DFT results

ScP (P63/mmc), (11-20) surface, 5.5 Å film
functional: PET-MAD-S 1.6 (machine-learned potential)
specific surface energy: 1.62 J m⁻²

AlAsGaN (P3m1, trigonal)
functional: TPSS
N(E) within ~0.4 eV of EF: 0.082 states/eV per atom

(010)-oriented o-HfO2 surface (Pca21, orthorhombic), 5.0 Å slab
functional: PBE
ionization energy: 7.18 eV

(010)-oriented N3Nb2Ta surface (Cm, monoclinic), 4.4 Å slab
functional: r²SCAN
electron work function: 4.00 eV

Al10MoNb (R-3, rhombohedral), neutral Mo antisite on the Nb site, cell size N_atoms = 48
functional: r²SCAN
average outward displacement of the defect's nearest neighbors: -0.019 angstrom
largest host-atom relaxation distance: 0.026 angstrom

GeSe4Sn (I-4, tetragonal)
functional: GW (G0W0@PBE)
computed E_gap: 2.09 eV

(100)-oriented CoCuNiRu surface (I-4m2, tetragonal), 7.1 Å slab
functional: PBEsol
specific surface energy: 2.66 J m⁻²

CoMnS2 (R-3m, rhombohedral)
functional: PBEsol
N(E) within ~0.2 eV of EF: 0.627 states/eV per atom
average Fermi velocity: 3.784 10⁵ m/s
spin polarization around the Fermi energy: -6.96 %
largest local magnetic moment (spin contribution): 4.006 Bohr magnetons